Compound; Symmetry; Case; Method; Remark; Result
dissociative attachment of a free electron to WOCl2 (gas phase, products WOCl⁻ and Cl); -; -; ωB97M-V//ωB97X-D3(BJ); "not checked against measurements; a ground state's spin is unsure"; Eth (thermochemical, 0 K) 2.71 eV
H2S adsorbed on chlorinated rutile TiO2(110), with 2.6 terminal Cl and 2.6 bridging Cl per nm²; -; coverage 0.87 per nm², intact; RPA+rSE@PBEsol//r2SCAN+rVV10; "not checked against measurements; depends on the slab's thickness"; adsorption energy, defined as E(adsorbate/surface) − E(surface) − E(free adsorbate) -1.02 eV
gas-phase reaction MoHCp(CO)3 → MoCp(CO)3 + H; -; -; RPBE//PBE0-D3(BJ); not checked against measurements; reaction enthalpy at 298 K 258.3 kJ/mol
B-Ta2O5; C2/c; Pt replacing Ta; r2SCAN with HSE06 band edges; "spin-orbit coupling matters here, and is left out; less sure for a partly filled d or f shell; a charge may not be stable; the host's gap is unsure"; "trap level Et − Ev (1+/2+) 0.96 eV; trap depth Ec − Et (1+/2+) 3.78 eV; trap level Et − Ev (0/1+) 1.18 eV; trap depth Ec − Et (0/1+) 3.57 eV; trap level Et − Ev (2−/1−) 3.62 eV; trap depth Ec − Et (2−/1−) 1.12 eV"
the gas-phase dissociative electron attachment e⁻ + CoCp(CO) → Co(CO)⁻ + Cp; -; -; B2GP-PLYP-D3(BJ)//ωB97X-D3(BJ); not checked against measurements; Eth (thermochemical, 0 K) 3.27 eV
butanal adsorbed on amorphous Si3N4 with 4.3 NH2 and 4.3 NH per nm²; -; intact molecule, surface coverage 0.86 nm^-2; r2SCAN+rVV10; "one small patch, and a learned potential made the glass; the surface is metastable, as it has a lower form; at best metastable, as a reacted form is lower in r2SCAN+rVV10"; "shortest O-Si bond length between adsorbate and surface 1.76 Å; shortest C-N bond length between adsorbate and surface 1.53 Å; largest change in C–O bond distance upon adsorption 0.186 Å; largest change in C-C bond length on adsorption 0.019 Å; largest change in C–H bond distance upon adsorption -0.015 Å"
electron ionization of gaseous Zr(NH2)3 with neutral loss of Zr(NH2)2 to leave NH2⁺ and 2 free electrons; -; -; B2GP-PLYP-D3(BJ)//ωB97X-D3(BJ); "not checked against measurements; a ground state's spin is unsure"; Eth (thermochemical, 0 K) 15.64 eV
amorphous SiBCN with 8% H (modelled as Si28B24N54C8H10); -; reaction B-N + H2O → B-OH + H-N of one molecule with one B-N bond, at one 1.51 Å bond picked as typical, with the attacked B bonded to 2 N and 1 C, and the leaving N to 1 B and 2 Si at angles of 124° and 140° to the bond; r2SCAN+rVV10; "barely checked against measurements; the glass is a bond-switching model; this glass's gap and easiest reactions may be those of defects; probably about 0.2 eV too low, to judge by coupled cluster on molecules"; "ΔE‡ (relative to the separated gas molecule and glass) 0.86 eV; activation energy Ea from the lowest-energy pre-reaction state at the bond 1.43 eV"
hydroxylated m-HfO2(-111) slab with 2.3 singly coordinated and 2.3 bridge-bonded OH groups per nm² of surface; -; "C atom (in C12H14Hf; bonded to 3 H and C; 2.4 Å above the adsorbate-free surface's top heavy atom) of the adsorbed product of the step O-H* + O-Hf(MeCp)2(OMe)* → (O)2Hf(MeCp)2* + MeOH (earlier: Hf(MeCp)2Me(OMe) binds at O-H and loses Me as CH4), at a coverage of 0.76/nm²"; r2SCAN on r2SCAN+rVV10 geometries; the product may have lower forms; "ground-state QTAIM charge of C 0.01 e; C Bader charge (core-hole state, incl. hole charge) -1.11 e; change in adsorbate Bader electron population from the ground state to the core-hole state (overestimates electron transfer) 0.10"
one F atom replacing one O atom in a-InGaZnO4 cooled at a rate of 270 K ps⁻¹; -; averaged over sites; HSE06 (relaxed in HSE06); "a learned potential made the glass; not checked against measurements; some of its traps are shallow in r2SCAN, and may ionise in a larger cell"; trap depth Ec − Et (1−/1+) -0.56 eV
Cu(111)-supported Au6 cluster; -; putative global minimum, unreacted with the surface; PBEsol; "the same calculation in r2SCAN+rVV10 missed its lab check; a larger cell may hold a lower, longer shape"; "island binding energy per atom with respect to well-separated adatoms (> 0 if bound) 0.26 eV; E_(N−1) + E1 − EN (adsorbed clusters and isolated adatom) 0.48 eV; excess energy per atom relative to the bulk metal 0.15 eV; cluster binding energy per atom with respect to atoms in vacuum (> 0 if bound) 3.58 eV; E_4 + E_2 − EN (adsorbed clusters, N the total number of atoms) 0.75 eV; E_3 + E_3 − EN (adsorbed clusters, N the total number of atoms) 0.61 eV"
In atom inserted into amorphous SiBCN containing 8% H; -; Fermi level in the centre of the gap; PBEsol on r2SCAN geometries; "not checked against measurements; the glass is a bond-switching model; the guest binds to a flaw of the glass in some cells; this method may prefer other sites"; thermodynamically stable charge state 1 e